DFT results

According to r2SCAN meta-GGA, Zn9Ga4Te11 (space group Cm) has a formation energy of -0.47 eV per atom.
According to r2SCAN meta-GGA, Cu₅PtZn₃ (space group No. 44) has a formation energy of -0.18 eV per atom.
According to HSE06 hybrid DFT, CuHfS₃Tl (space group No. 62) has a calculated E_g^dir of 1.60 eV.
According to r2SCAN meta-GGA, Bi₃LaNb₂O₁₁PbTe (space group No. 12) has a modulus of rigidity (G) of 46 GPa and a Young's modulus of elasticity of 118 GPa.
According to HSE06 hybrid DFT, CuSnNb3S6 (space group P63) has a calculated E_g^dir of 0.90 eV.
According to r2SCAN meta-GGA, NOV₃ (space group No. 148) has a D_calc of 6.11 g cm⁻³, a decomposition energy (negative if stable) of 198 meV/atom, a cohesion energy of 5.69 eV per atom and a DOS at E_F of 0.50 per eV per atom.
According to AMSET without the carriers' screening of phonons (r²SCAN's bands fitted to HSE06's, with spin-orbit coupling), Cu₅Sc₃Se₇ (space group No. 143) (temperature: 300, bands: hse06, carriers: electrons, doping: 19) has an electron mobility at 300 K (AMSET) of 23 cm²/Vs, an AMSET electron mobility along the second-best axis at 300 K of 23 cm²/Vs, a Fröhlich scattering fraction for electrons in the impurity-free crystal at 300 K of 96 %, an inverse electron lifetime due to polar phonons in the impurity-free crystal at 300 K of 67.1 per ps, an AMSET-calculated mobility at 300 K for an electron concentration of 10¹⁹ cm⁻³ of 18 cm²/Vs and a σ (AMSET, n_e = 10¹⁹ cm⁻³, T = 300 K) of 28 S/cm.
At the r²SCAN+rVV10 level, the (211) surface of Ba8Au4AsP3 (space group Pm-3m) shows a surface energy σ of 0.72 J/m^2.
According to r2SCAN meta-GGA, YHg2 (space group P6/mmm) has a bulk modulus B of 74 GPa.
At the r2SCAN meta-GGA level, Ba₄MgO₁₂Sb₃ (space group No. 229) shows a bulk modulus B of 136 GPa.
According to r2SCAN meta-GGA, the (211) face of As₂BaGe (space group No. 122) (remark: may be polar) has a surface energy σ of 0.57 J/m^2.
At the r2SCAN meta-GGA level, B₂N₄ScY (space group No. 166) shows a magnetic moment per atom of 0.00 μ_B/atom.
According to r2SCAN meta-GGA, Mn2HF3 (space group P42/m) has a modulus of rigidity (G) of 29 GPa and a Young's modulus of elasticity of 79 GPa.
At the r2SCAN meta-GGA level, CsCl-type RhSc shows a modulus of rigidity (G) of 63 GPa and a Young's modulus of elasticity of 167 GPa.
According to at 0 K, r²SCAN, rhombohedral AlBiO₃ has a maximum clamped Pockels coefficient r^S of 21.15 pm/V, a clamped Pockels figure of merit n³r maximised over direction of 265.6 pm/V and a maximum clamped n³r/ε (ε along the applied field) of 6.43 pm/V.
According to Meep, on r²SCAN with the gap of HSE06, Ba3LaSb3 (space group R3c) has a wire grid polarizer contrast ratio at 365 nm of 21.3 dB and a wire-grid transmission for the passed polarisation at 365 nm of 68 %.